Calculated properties

the reaction Ru(CH3)Cl3* → RuCl3* + CH3* on Ru(0001) by harmonic transition-state theory on r²SCAN+rVV10//rev-vdW-DF2 (remark: the same calculation in rev-vdW-DF2 missed its lab check on barriers; further bonds break past the saddle) -> log10 of the forward rate coefficient in s⁻¹ at 200 °C 8.3, log10 of the forward rate coefficient in s⁻¹ at 300 °C 9.2, log10 of the forward rate coefficient in s⁻¹ at 400 °C 9.8, log10 of the site-normalized backward rate constant in s⁻¹ at unit coverages, 300 °C 9.4